DFT results

At the DFT (r2SCAN) level, cobalt at the manganese position in dimanganese boride [I4/mcm, no. 140] (1 out of 16) (remark: doubtful) shows a DOS near EF (about ±0.4 eV) of 0.592 states/eV per atom, a DOS spin polarization near EF of -0.13 %, a net spin magnetic moment per cell of 7.801 Bohr magnetons and a highest spin magnetic moment among all atomic sites of 2.522 Bohr magnetons. At the MS-PBEl level, Bi2Pd [Pa-3, no. 205] shows a DOS near EF (about ±0.4 eV) of 0.452 states/eV per atom.